1. Y2Se3 in Fddd: r²SCAN+rVV10 and r²SCAN position of the strongest infrared absorption band 156 1/cm, maximum IR mode intensity 344 km/mol, IR intensity summed over all modes 1772 km/mol, frequency of the highest polar LO mode 250 1/cm
2. Bi2Ni4Zr3Sb2 in I-42m: r²SCAN position of the strongest infrared absorption band 225 1/cm, maximum IR mode intensity 1320 km/mol, IR intensity summed over all modes 2656 km/mol, frequency of the highest polar LO mode 252 1/cm
3. Sc2CaS4 in Pnma: r²SCAN position of the strongest infrared absorption band 229 1/cm, maximum IR mode intensity 1479 km/mol, IR intensity summed over all modes 5154 km/mol, frequency of the highest polar LO mode 418 1/cm
4. Cs3BS3 in P21/c: r²SCAN+rVV10 and r²SCAN position of the strongest infrared absorption band 798 1/cm, maximum IR mode intensity 618 km/mol, IR intensity summed over all modes 2051 km/mol, frequency of the highest polar LO mode 824 1/cm
5. NbGd3O7 in C2221: GGA-PBEsol position of the strongest infrared absorption band 337 1/cm, maximum IR mode intensity 2361 km/mol, IR intensity summed over all modes 13683 km/mol, frequency of the highest polar LO mode 831 1/cm
6. Zr2BaO5 in C2/m: r²SCAN position of the strongest infrared absorption band 216 1/cm, maximum IR mode intensity 1097 km/mol, IR intensity summed over all modes 9455 km/mol, frequency of the highest polar LO mode 803 1/cm
7. NaBa4CuO4(CO3)2 in I-42m: r²SCAN position of the strongest infrared absorption band 1418 1/cm, maximum IR mode intensity 3069 km/mol, IR intensity summed over all modes 10674 km/mol, frequency of the highest polar LO mode 1482 1/cm
8. CuSCN in P63mc: r²SCAN position of the strongest infrared absorption band 2197 1/cm, maximum IR mode intensity 326 km/mol, IR intensity summed over all modes 403 km/mol, frequency of the highest polar LO mode 2206 1/cm
9. ZnCs2I4 in Pnma: r²SCAN+rVV10 and r²SCAN position of the strongest infrared absorption band 183 1/cm, maximum IR mode intensity 85.4 km/mol, IR intensity summed over all modes 370 km/mol, frequency of the highest polar LO mode 194 1/cm
10. BaLa2Te5O14 in C2/c: r²SCAN position of the strongest infrared absorption band 652 1/cm, maximum IR mode intensity 2046 km/mol, IR intensity summed over all modes 16171 km/mol, frequency of the highest polar LO mode 815 1/cm
11. CaAlSiH in P3m1: r²SCAN position of the strongest infrared absorption band 760 1/cm, maximum IR mode intensity 3547 km/mol, IR intensity summed over all modes 7948 km/mol, frequency of the highest polar LO mode 1376 1/cm
12. Ba3LaBiS6 in R-3c: r²SCAN+rVV10 and r²SCAN position of the strongest infrared absorption band 149 1/cm, maximum IR mode intensity 2211 km/mol, IR intensity summed over all modes 5490 km/mol, frequency of the highest polar LO mode 292 1/cm
13. RhBr3 in C2/m: r²SCAN+rVV10 and r²SCAN position of the strongest infrared absorption band 249 1/cm, maximum IR mode intensity 55.5 km/mol, IR intensity summed over all modes 134 km/mol, frequency of the highest polar LO mode 259 1/cm
14. Ag2VO6As in P-1: r²SCAN position of the strongest infrared absorption band 709 1/cm, maximum IR mode intensity 1910 km/mol, IR intensity summed over all modes 7310 km/mol, frequency of the highest polar LO mode 967 1/cm
15. IrScLaO6 in P-31c: r²SCAN and HSE06 position of the strongest infrared absorption band 402 1/cm, maximum IR mode intensity 3084 km/mol, IR intensity summed over all modes 11824 km/mol, frequency of the highest polar LO mode 722 1/cm
16. RbVO6S in P212121: r²SCAN position of the strongest infrared absorption band 580 1/cm, maximum IR mode intensity 1433 km/mol, IR intensity summed over all modes 7980 km/mol, frequency of the highest polar LO mode 1311 1/cm
17. W2CuBiO8 in P-1: r²SCAN position of the strongest infrared absorption band 732 1/cm, maximum IR mode intensity 3262 km/mol, IR intensity summed over all modes 14930 km/mol, frequency of the highest polar LO mode 889 1/cm
18. BaCaTa2O7 in Immm: r²SCAN position of the strongest infrared absorption band 172 1/cm, maximum IR mode intensity 2050 km/mol, IR intensity summed over all modes 15360 km/mol, frequency of the highest polar LO mode 865 1/cm
19. As2Se3 in R-3m: r²SCAN+rVV10 and r²SCAN position of the strongest infrared absorption band 22 1/cm, maximum IR mode intensity 6125 km/mol, IR intensity summed over all modes 6374 km/mol, frequency of the highest polar LO mode 237 1/cm
20. ZnV2O4 in Cm: r²SCAN+U and HSE06 position of the strongest infrared absorption band 439 1/cm, maximum IR mode intensity 772 km/mol, IR intensity summed over all modes 5895 km/mol, frequency of the highest polar LO mode 731 1/cm
21. Sr5P3O12F in P63/m: r²SCAN position of the strongest infrared absorption band 1017 1/cm, maximum IR mode intensity 4411 km/mol, IR intensity summed over all modes 11548 km/mol, frequency of the highest polar LO mode 1106 1/cm
22. K2UO4 in I4/mmm: r²SCAN position of the strongest infrared absorption band 455 1/cm, maximum IR mode intensity 4168 km/mol, IR intensity summed over all modes 6640 km/mol, frequency of the highest polar LO mode 782 1/cm
23. ScKO2 in R-3m: r²SCAN position of the strongest infrared absorption band 275 1/cm, maximum IR mode intensity 2481 km/mol, IR intensity summed over all modes 3105 km/mol, frequency of the highest polar LO mode 615 1/cm
24. RuCoSr2O6 in C2/m: r²SCAN+U and HSE06 position of the strongest infrared absorption band 587 1/cm, maximum IR mode intensity 3766 km/mol, IR intensity summed over all modes 17184 km/mol, frequency of the highest polar LO mode 814 1/cm
25. YSrF5 in C2/c: r²SCAN position of the strongest infrared absorption band 211 1/cm, maximum IR mode intensity 306 km/mol, IR intensity summed over all modes 1866 km/mol, frequency of the highest polar LO mode 512 1/cm
26. CrCa2AsO6 in P21/m: r²SCAN+U and HSE06 position of the strongest infrared absorption band 71 1/cm, maximum IR mode intensity 1241 km/mol, IR intensity summed over all modes 9450 km/mol, frequency of the highest polar LO mode 784 1/cm
27. TaO(AsO4) in P4/n: r²SCAN position of the strongest infrared absorption band 826 1/cm, maximum IR mode intensity 3700 km/mol, IR intensity summed over all modes 8851 km/mol, frequency of the highest polar LO mode 1023 1/cm
28. WMo2Te6 in P3m1: r²SCAN+rVV10 and r²SCAN position of the strongest infrared absorption band 238 1/cm, maximum IR mode intensity 299 km/mol, IR intensity summed over all modes 700 km/mol, frequency of the highest polar LO mode 293 1/cm
29. CaBi2O4 in C2/m: r²SCAN+rVV10 and r²SCAN position of the strongest infrared absorption band 260 1/cm, maximum IR mode intensity 2071 km/mol, IR intensity summed over all modes 6031 km/mol, frequency of the highest polar LO mode 575 1/cm
30. UPt3Cs2Se6 in Fmmm: r²SCAN+rVV10 and PBEsol+U position of the strongest infrared absorption band 173 1/cm, maximum IR mode intensity 169 km/mol, IR intensity summed over all modes 787 km/mol, frequency of the highest polar LO mode 240 1/cm
31. Ti2Rb3Br9 in Cmc21: r²SCAN+U+rVV10 and PBEsol+U position of the strongest infrared absorption band 254 1/cm, maximum IR mode intensity 378 km/mol, IR intensity summed over all modes 1987 km/mol, frequency of the highest polar LO mode 304 1/cm
32. M-type LuTaO4 in C2/c: r²SCAN position of the strongest infrared absorption band 547 1/cm, maximum IR mode intensity 1263 km/mol, IR intensity summed over all modes 5756 km/mol, frequency of the highest polar LO mode 832 1/cm